Calculated properties

With RPBE, we obtain for Zn at the Σ3 (111)[1-10] symmetric tilt grain boundary in bcc Mo (1.45 solute atoms per nm²) (remark: the same calculation in r2SCAN missed its lab check) a minimum segregation energy over all sites, relative to the most stable bulk Mo site (negative if bound) of -0.46 eV.